| formula | case | functional | normal stress σn (ε = 0%) [GPa] | normal stress σn (ε = 3%) [GPa] | normal stress σn (ε = 6%) [GPa] | normal stress σn (ε = 9%) [GPa] | normal stress σn (ε = 12%) [GPa] | normal stress σn (ε = 15%) [GPa] |
|---|---|---|---|---|---|---|---|---|
| a perfect crystal of fcc Cu | pulled normal to (55-1) at 0 K with the lateral lattice held and no shear, in its smallest cell, which allows no slip, tension positive | DFT-r2SCAN | 0.1 | 6.3 | 11.3 | 15.1 | 17.9 | 19.5 |